Calculated properties

InB2P3 (Imm2) was studied in MACE-MPA-0 (machine-learned potential), where its polycrystalline shear modulus in the Voigt-Reuss-Hill approximation equals 44.72 GPa and its Young's modulus E in the Hill approximation equals 116.8 GPa. Within PET-OMAD-S (machine-learned potential), CuGaSTe (I212121) is found to have a polycrystalline shear modulus in the Voigt-Reuss-Hill approximation of 27.56 GPa and a Young's modulus E in the Hill approximation of 72.36 GPa. Within PBE, LaSH (P4/nmm) is found to have a polycrystalline shear modulus in the Voigt-Reuss-Hill approximation of 39.73 GPa, a Young's modulus E in the Hill approximation of 100.9 GPa, a c11 of 144.2 GPa, a c12 of 59.17 GPa, a c13 of 51.97 GPa and a c33 of 78.92 GPa. Within SevenNet-0 (machine-learned potential), HfTaNb2N4 (P4/mmm) is found to have a polycrystalline shear modulus in the Voigt-Reuss-Hill approximation of 69.35 GPa, a Young's modulus E in the Hill approximation of 191.6 GPa, a c11 of 437.7 GPa, a c12 of 285.0 GPa, a c13 of 201.1 GPa and a c33 of 283.6 GPa. Within PET-MAD-S 1.6 (machine-learned potential), MgPbSSe (R3m) is found to have a polycrystalline shear modulus in the Voigt-Reuss-Hill approximation of 32.87 GPa, a Young's modulus E in the Hill approximation of 83.01 GPa, a c11 of 96.06 GPa, a c12 of 36.30 GPa, a c13 of 39.15 GPa and a c33 of 103.8 GPa. Within Tersoff (force field), ordered Ge0.3Si0.7 (Cm) is found to have a polycrystalline shear modulus in the Voigt-Reuss-Hill approximation of 54.28 GPa, a Young's modulus E in the Hill approximation of 135.8 GPa, a ν_VRH of 0.251, a calculated Vickers hardness (empirical relation) of 8.196 GPa, a longitudinal sound velocity vl (polycrystalline) of 7.015 km/s and an isotropic aggregate VS of 4.047 km/s. Mg2STe (P3m1) was studied in SevenNet-0 (machine-learned potential), where its polycrystalline shear modulus in the Voigt-Reuss-Hill approximation equals 15.97 GPa, its Young's modulus E in the Hill approximation equals 42.47 GPa, its c11 equals 67.28 GPa, its c12 equals 33.19 GPa, its c13 equals 27.31 GPa and its c33 equals 64.47 GPa. Within PBE+D3(BJ), CsBr (Pm-3m) (on the lattice of CsCl) is found to have a polycrystalline shear modulus in the Voigt-Reuss-Hill approximation of 14.15 GPa, a Young's modulus E in the Hill approximation of 36.01 GPa, a c11 of 42.48 GPa, a c12 of 18.28 GPa and a c44 of 15.71 GPa. Experiment gives unstrained CsBr (CsCl structure, Pm-3m) a C11 of 30.8 GPa (298 K, adiabatic). Experiment gives unstrained CsBr (CsCl type, Pm-3m) a C12 of 8.07 GPa (single crystal, 298 K, adiabatic). Experiment gives unstrained CsBr (Pm-3m) a shear modulus of 8.6 GPa, a Young's modulus of 22.7 GPa (polycrystal, 260 K, Hill average computed from single-crystal elastic constants) and a C44 of 7.6 GPa (single crystal, 298 K, adiabatic). Within MACE-MPA-0 (machine-learned potential), CdZnGeO4 (Imma) is found to have a polycrystalline shear modulus in the Voigt-Reuss-Hill approximation of 46.71 GPa and a Young's modulus E in the Hill approximation of 127.3 GPa. ScNiBi (F-43m) (on the lattice of ScNiSb) was studied in PBEsol, where its polycrystalline shear modulus in the Voigt-Reuss-Hill approximation equals 70.73 GPa, its Young's modulus E in the Hill approximation equals 180.5 GPa, its c11 equals 240.4 GPa, its c12 equals 80.92 GPa and its c44 equals 65.28 GPa. MgCdZnS3 (P3m1) was studied in PET-MAD-S 1.6 (machine-learned potential), where its polycrystalline shear modulus in the Voigt-Reuss-Hill approximation equals 38.01 GPa, its Young's modulus E in the Hill approximation equals 99.38 GPa, its c11 equals 135.9 GPa, its c12 equals 65.45 GPa, its c13 equals 54.02 GPa and its c33 equals 154.8 GPa. Within MACE-MPA-0 (machine-learned potential), ordered Sn0.25Si0.75O2 (P1) is found to have a polycrystalline shear modulus in the Voigt-Reuss-Hill approximation of 15.70 GPa, a Young's modulus E in the Hill approximation of 40.35 GPa, a ν_VRH of 0.285, a longitudinal sound velocity vl (polycrystalline) of 4.684 km/s, an isotropic aggregate VS of 2.569 km/s and a Debye temperature from elastic constants of 318.1 K.